Calculations on Ru in Fm-3m (under a constant hydrostatic pressure of 4 GPa, in tension along [111], other stresses relaxed, stress and strain counted from the hydrostatic state) with r²SCAN (remark: not checked against measurements; approximate; only a few wavevectors were tested) yield a true stress at the onset of the first instability (soft phonon mode) of 21.5 GPa and a relative elongation ΔL/L0 at the first loss of stability of 3.8 %.